crystal; case; theory; result
tetragonal ZrO₂:Ti (P42/nmc, Ti at 6.25% of cations); clamped to the polar phase's (111) plane at 0% biaxial strain, in its own lowest orientation, one quasi-random Zr30Ti2O64 cell; r²SCAN+rVV10; "mean net Bader charge of Ti 2.34 e; mean net Bader charge of Zr 2.70 e; mean net Bader charge of O -1.34 e"
polar orthorhombic (Pca21) HfO2 with Ti on 6.25% of the cation sites; clamped to the polar phase's (111) plane at 0% biaxial strain, in its own lowest orientation, one quasi-random Hf30Ti2O64 cell; r²SCAN+rVV10; "mean net Bader charge of Ti 2.36 e; mean net Bader charge of Hf 2.73 e; mean net Bader charge of O -1.35 e"
titanium-doped Hf₀.₅Zr₀.₅O₂, orthorhombic, space group Pbcn (No. 60), 6.25% cation-site doping; clamped to the polar phase's (111) plane at +3% biaxial strain, in its own lowest orientation, one quasi-random Hf15Zr15Ti2O64 cell; r²SCAN+rVV10; "mean net Bader charge of Ti 2.37 e; mean net Bader charge of Hf 2.74 e; mean net Bader charge of Zr 2.70 e; mean net Bader charge of O -1.35 e"